Computed values

At the r2SCAN+D3(BJ) level, the P_Te defect in trigonal GeBiTe₃ (P3̄1m) (1/18 substitution) shows a substitution energy of 1.2 eV. At the r2SCAN+SOC level, Hf substituting for Ta in TaIrCoAl (P4mm) (1 in 8) (remark: doubtful: it includes the strain energy of another functional's geometry) shows a substitution energy of -0.2 eV. At the r2SCAN+D3(BJ)-ATM level, the Ca_Mo defect in A15 Mo₃Si (Pm3̄n) (1/24 substitution) shows a substitution energy of 2.9 eV. According to PET-OMAD-S (machine-learned potential), the Zr_Hf defect in rhombohedral Hf₆O (R3̄) (1/24 substitution) has a substitution energy of 0.0 eV. According to HSE06, O substituting for P in NiAs-type AlP (P63/mmc) (1 in 24) (remark: doubtful: it includes the strain energy of another functional's geometry) has a substitution energy of -3.1 eV. At the r2SCAN+rVV10 level, the Pd_Au defect (site 1 of 2) in tetragonal BiAu₃Sr₄ (I4/mmm) (1/15 substitution) shows a substitution energy of 0.7 eV. According to r2SCAN, Bi substituting for Se in Cu2HgGeS2Se2 (C2) (1 in 8) has a substitution energy of 1.6 eV. At the PET-MAD-S 1.6+D3(BJ) (machine-learned potential) level, the Br_I defect (site 2 of 4) in triclinic RaI₄ (P1̄) (1/24 substitution) shows a substitution energy of -0.5 eV. According to r2SCAN, the As_Te defect in tetragonal HgMgTe₂ (I4̄2d) (1/20 substitution) has a substitution energy of 1.6 eV. At the PBEsol level, the Pt_Nb defect in lithium niobite (NbLiO₂) (1/8 substitution) (remark: doubtful) shows a substitution energy of 6.5 eV. At the PBEsol level, the Al_Sn defect (site 3 of 3) in orthorhombic Sn₃Pb₅S₄Se₄ (Pmm2) (1/6 substitution) shows a substitution energy of 0.2 eV. According to PET-OMat-S (machine-learned potential), the Al_In defect in tetragonal Sn₃InAu₄Sr₂ (P4̄m2) (1/4 substitution) has a substitution energy of -0.2 eV. At the PBEsol level, the Cd_Mg defect in cubic ZnPdRhMg (F4̄3m) (1/8 substitution) shows a substitution energy of 0.9 eV. At the mBEEF level, the Si_C defect in rhombohedral Y₂CI₂ (R3̄m) (1/7 substitution) (remark: doubtful: it includes the strain energy of another functional's geometry) shows a substitution energy of -0.2 eV. According to PBEsol, the Fe_Al defect (site 2 of 7) in monoclinic Al₄Mo (Cm) (1/24 substitution) has a substitution energy of 1.5 eV. According to r2SCAN+D3(BJ), the Se_P defect (site 2 of 5) in monoclinic Ga₂In₄P₅As (Cm) (1/15 substitution) (remark: doubtful) has a substitution energy of 0.5 eV. At the PBEsol level, Zr substituting for Hf (site 3 of 3) in Hf3NbMo2N6 (R3) (1 in 12) shows a substitution energy of 0.0 eV. According to PBEsol, the Ca_Mg defect in rhombohedral Pt₃Mg₂Si (R3̄m) (1/8 substitution) has a substitution energy of -0.5 eV. According to PBEsol, the Cu_Mg defect in trigonal Cd₃MgS₄ (P3m1) (1/4 substitution) has a substitution energy of 3.3 eV. At the HSE06 level, the Al_Ga defect in rhombohedral GaNi₂GeO₆ (R3) (1/4 substitution) (remark: doubtful: it includes the strain energy of another functional's geometry) shows a substitution energy of -3.1 eV. At the PBEsol level, the Nb_Zr defect in tetragonal CuNiZrSi₂ (I4̄m2) (1/5 substitution) shows a substitution energy of 1.4 eV. According to r2SCAN+SOC, Pd substituting for Cu (site 3 of 4) in MgY3Cu8 (Cm) (1 in 24) (remark: doubtful: it includes the strain energy of another functional's geometry) has a substitution energy of -1.1 eV. According to r2SCAN, the Bi_Nb defect in orthorhombic NbKO₃ (Amm2) (1/6 substitution) has a substitution energy of 7.7 eV. At the r2SCAN level, Sc substituting for La in La2ZnTiO6 (P21/c) (1 in 8) shows a substitution energy of 1.2 eV.